Computed values

| compound | case | method | remark | net Rh GPC at 100 °C [atoms/nm²] |
|---|---|---|---|---|
| three-step thermal ALD of Rh on the Rh(111) surface with sequential RhCl3, O2 and H2 exposures | doses: 10 Pa for 2 s then 100 Pa for 10 s then 100 Pa for 10 s, with 5 s purges | a mean-field microkinetic model on r2SCAN+rVV10//rev-vdW-DF2 (worse than guessing on published processes) | this model missed its lab check; the slab's lower magnetic state isn't used; no growth of Rh; that may be false, as this functional puts deposition too far uphill | 0.00 |